Calculated properties

| Crystal | Symmetry | System | Functional | Remark | Result |
|---|---|---|---|---|---|
| CoGa3 | P42/mnm | -1.5% uniaxial strain along [001] | PBE | doubtful: the average over energy may be far from the value at the Fermi level itself, and can even change the other way | density of states within about 0.4 eV of the Fermi energy 0.376 states/eV per atom |
| Al3PAs2 | I-4m2 | - | LDA (VWN) | doubtful | electron effective mass m* 0.33 m_e |
| CoIr3Ge2Si2 | P4mm | - | PBEsol | - | E_f -0.27 eV/atom |
| tantalum diselenide | - | 2D sheet | LDA | - | density of states within about 0.2 eV of the Fermi energy 0.804 states/eV per atom |